DFT results

According to r2SCAN, GdMg₈Ag (C2/m) has a ρ_calc of 3.34 g/cm3, an energy relative to the most stable decomposition products of 41 meV/atom, an E_coh of 2.11 eV/atom and a density of states at the Fermi level of 0.40 per eV per atom.
At the r²SCAN+rVV10 level, CrV₃O₄ (Fmm2) shows a cell volume per atom of 10 A^3/atom.